Calculated properties

Formula	Symmetry	Method	Result	observed
Ti6InC	R-3	r²SCAN	bulk modulus 125 GPa	-
TiV6Mn2	C2/m	r²SCAN	bulk modulus 205 GPa	-
BaZrO3	I4/mcm	r2SCAN shifted to the HSE06 gap	long-wavelength refractive index 2.04; optical dielectric constant 4.16; refractive index at 589 nm 2.08; birefringence in the long-wavelength limit 0.001; optical anisotropy Δn (589 nm) 0.001; Abbe value 36	BaZrO3 (Pm-3m): electronic permittivity 4
monoclinic CuInMg3	#12	r²SCAN	atomic volume 20 Å³/atom	-
rhombohedral CoGeLa2O6	#148	r2SCAN+U	dNN(Ge–O) 1.90 Å; dNN(Co–O) 2.08 Å; dNN(La–O) 2.41 Å	-
orthorhombic Fe5Zn3	#65	r²SCAN	dNN(Fe–Zn) 2.54 Å; Fe–Fe nearest-neighbor distance 2.56 Å; Zn–Zn nearest-neighbor distance 2.58 Å	-
CuMnSnSe4	Imma	r²SCAN	Vzz(Cu) -0.49 ×10²¹ V/m²; EFG asymmetry (Cu) 0.29; Cu NQCC (absolute value) 2.61 MHz; highest ν_NQR(Cu) 1.32 MHz; Vzz(Mn) 0.70 ×10²¹ V/m²; EFG asymmetry (Mn) 0.20	-
orthorhombic K2IrCl5·H2O	#62	HSE06	calculated smallest direct band-gap energy Eg,dir 3.42 eV; calculated SOC-corrected band gap 3.24 eV; calculated lowest direct bandgap including spin-orbit interaction 3.24 eV	-
monoclinic Br5MgMnRb	#15	HSE06	calculated smallest direct band-gap energy Eg,dir 4.83 eV	-
cubic CGaYb3	#221	r²SCAN	n(Yb 5d) per atom summed over filled states 1.7; n(Yb 4f) per atom summed over filled states 13.5; EF-referenced center of mass of the occupied Yb 4f partial DOS -0.70 eV; n(Ga 4s) per atom summed over filled states 1.0; EF-referenced center of mass of the occupied Ga 4s partial DOS -5.68 eV; n(Ga 4p) per atom summed over filled states 2.2	-
rhombohedral Cs4DyPr3S8	#166	r2SCAN+rVV10	electron effective mass 0.56 m₀	-
cubic F6PbZr	#225	HSE06	calculated smallest direct band-gap energy Eg,dir 6.93 eV; calculated SOC-corrected band gap 6.26 eV; calculated lowest direct bandgap including spin-orbit interaction 6.26 eV	-
orthorhombic Ag2BaSe4Sn	#40	r2SCAN+rVV10	electron effective mass 0.20 m₀	-
monoclinic Al3Pd2Sc2	#12	r²SCAN	elastic modulus c11 154 GPa; elastic modulus c12 84.9 GPa; elastic modulus c13 79.8 GPa; elastic modulus c22 200 GPa; elastic modulus c23 89.1 GPa; elastic modulus c33 180 GPa	-
C10H8Br2CuN2	C2/c	r2SCAN+rVV10	electron effective mass at 28° from [101] 8.1 m₀; electron mass parallel to the b-axis 9.5 m₀	-
double perovskite Ca3O6Re	-	r²SCAN	Vzz(Re) 15.9 ×10²¹ V/m²; EFG asymmetry (Re) 0.59; Re NQCC (absolute value) 746 MHz; highest ν_NQR(Re) 211 MHz	-